First-principles data

## trigonal ZrTi<sub>2</sub>Se<sub>5</sub>Te [P3m1], +1.5% biaxial strain in the (0001) plane
r²SCAN+rVV10 results
out-of-plane strain normal to (0001): -0.753 %

## TiMoS4 [P-6m2], +1% biaxial strain in the (0001) plane
r²SCAN+D3(BJ) results
out-of-plane strain normal to (0001): -0.373 %

## hexagonal Ni<sub>7</sub>Pt [P-6m2], +2.4% biaxial strain in the (0001) plane
DFT-r2SCAN results
out-of-plane strain normal to (0001): -2.159 %

## rhombohedral Zn<sub>3</sub>CdMg<sub>3</sub>O<sub>7</sub> [R3m], +1.2% biaxial strain in the (0001) plane
DFT-r2SCAN results
out-of-plane strain normal to (0001): -0.859 %

## trigonal Ga<sub>2</sub>Mn<sub>2</sub>Si [P-3m1], -2% biaxial strain in the (0001) plane
DFT-PBEsol results
out-of-plane strain normal to (0001): 0.725 %

## trigonal Eu<sub>2</sub>H<sub>3</sub>Cl [P-3m1], +0.8% biaxial strain in the (0001) plane
DFT-PBEsol results
out-of-plane strain normal to (0001): -0.539 %

## rhombohedral Al<sub>6</sub>GaSb<sub>4</sub>As<sub>3</sub> [R3m], +1.5% biaxial strain in the (0001) plane
DFT-HSE06 results
out-of-plane strain normal to (0001): -0.718 %

## hexagonal Co<sub>6</sub>MoTi [P-6m2], -3% biaxial strain in the (0001) plane
DFT-r2SCAN results
out-of-plane strain normal to (0001): 1.752 %

## rhombohedral BiCo<sub>2</sub>MgO<sub>6</sub> [R3], -1% biaxial strain in the (0001) plane
DFT-r2SCAN results
out-of-plane strain normal to (0001): 1.133 %

## rhombohedral MnCr<sub>3</sub>Se<sub>8</sub> [R-3m], -1.5% biaxial strain in the (0001) plane
rev-vdW-DF2 results
out-of-plane strain normal to (0001): 1.750 %

## rhombohedral Re<sub>2</sub>Ba<sub>6</sub>N<sub>6</sub>O [R-3], +1.6% biaxial strain in the (0001) plane
DFT-PBEsol results
out-of-plane strain normal to (0001): -1.229 %

## rhombohedral ordered Sn<sub>0.6</sub>Si<sub>0.4</sub> [R-3m], +2% biaxial strain in the (0001) plane
DFT-r2SCAN results
out-of-plane strain normal to (0001): -0.822 %

## trigonal AlGa<sub>5</sub>As<sub>4</sub>Sb<sub>2</sub> [P3m1], +1.2% biaxial strain in the (0001) plane
DFT-r2SCAN results
out-of-plane strain normal to (0001): -0.425 %

## trigonal W<sub>3</sub>TiHf<sub>2</sub>C<sub>2</sub> [P3m1], +2.25% biaxial strain in the (0001) plane
DFT-r2SCAN results
out-of-plane strain normal to (0001): -1.453 %

## rhombohedral BiHfMg<sub>2</sub>O<sub>6</sub> [R3], +1.2% biaxial strain in the (0001) plane
DFT-r2SCAN results
out-of-plane strain normal to (0001): -0.949 %

## Bi2TeI [R-3m], -2.4% biaxial strain in the (0001) plane
r²SCAN+D3(BJ) results
out-of-plane strain normal to (0001): 2.980 %

## rhombohedral V<sub>2</sub>CAs<sub>2</sub> [R-3m], +0.75% biaxial strain in the (0001) plane
r²SCAN+D3(BJ) results
out-of-plane strain normal to (0001): -0.553 %

## hexagonal CuH [P6<sub>3</sub>mc], -1.2% biaxial strain in the (0001) plane
DFT-PBEsol results
out-of-plane strain normal to (0001): 1.232 %

## trigonal Zn<sub>2</sub>Au<sub>2</sub>Ba<sub>3</sub>P<sub>4</sub> [P-3m1], -3% biaxial strain in the (0001) plane
DFT-r2SCAN results
out-of-plane strain normal to (0001): 2.674 %

## trigonal Co<sub>2</sub>Ir [P-3m1], +2.4% biaxial strain in the (0001) plane
DFT-PBEsol results
out-of-plane strain normal to (0001): -1.199 %

## rhombohedral IrCo<sub>3</sub>Ag<sub>4</sub>Te<sub>8</sub> [R-3m], -1% biaxial strain in the (0001) plane
DFT-r2SCAN results
out-of-plane strain normal to (0001): 0.446 %

## GaB4P5 [R3m], -0.5% biaxial strain in the (0001) plane
DFT-r2SCAN results
out-of-plane strain normal to (0001): 0.138 %

## W2Re2S5Te3 [P3m1], -1% biaxial strain in the (0001) plane
r²SCAN+D3(BJ) results
out-of-plane strain normal to (0001): 0.555 %

## 21H-SiC, -2% biaxial strain in the (0001) plane
DFT-HSE06 results
out-of-plane strain normal to (0001): 0.419 %

## rhombohedral Na<sub>5</sub>H<sub>4</sub>F [R-3m], +0.5% biaxial strain in the (0001) plane
DFT-HSE06 results
out-of-plane strain normal to (0001): -0.175 %

## KSrCO3F [P-6m2], -3% biaxial strain in the (0001) plane
DFT-PBEsol results
out-of-plane strain normal to (0001): 1.163 %

## AgNiS2 [P63/mmc], +1.5% biaxial strain in the (0001) plane
DFT-r2SCAN results
out-of-plane strain normal to (0001): -0.636 %

## Mg2NiGaO6 [R3], -0.5% biaxial strain in the (0001) plane
DFT-r2SCAN results
out-of-plane strain normal to (0001): 0.516 %

## trigonal W<sub>3</sub>NbS<sub>5</sub>Te<sub>3</sub> [P3m1], +3% biaxial strain in the (0001) plane
r²SCAN+D3(BJ) results
out-of-plane strain normal to (0001): -1.038 %

## trigonal Al<sub>2</sub>In [P-3m1], -1% biaxial strain in the (0001) plane
DFT-r2SCAN results
out-of-plane strain normal to (0001): 0.700 %

## LiVSe2 [R3m], +1.5% biaxial strain in the (0001) plane
DFT-HSE06 results
out-of-plane strain normal to (0001): -0.745 %

## h-BN [P6<sub>3</sub>/mmc], -4.5% biaxial strain in the (0001) plane
r²SCAN+rVV10 results
out-of-plane strain normal to (0001): -1.058 %